DFT results

HfCp(NMe2)3 adsorbed on β-Si3N4(0001) with 6.0 NH2 and 6.0 NH per nm² (molecular adsorbate, areal density 0.67 nm⁻²) was studied in r2SCAN+rVV10, where its deformation energy of the surface equals 0.02 eV, its adsorbate preparation energy equals 0.03 eV, its adsorbate-slab interaction energy, excluding deformation energies equals -0.84 eV and its nonlocal vdW term of the adsorption energy equals -0.53 eV.

Within r2SCAN+rVV10, GaMe3 adsorbed on bare cubic TaN(100), distorted (molecular adsorbate, areal density 0.65 nm⁻²) (remark: the thin slab distorts; the surface is metastable, as it has a lower form) is found to have a deformation energy of the surface of 0.25 eV, an adsorbate preparation energy of 0.90 eV, an adsorbate-slab interaction energy, excluding deformation energies of -2.91 eV and a nonlocal vdW term of the adsorption energy of -0.61 eV.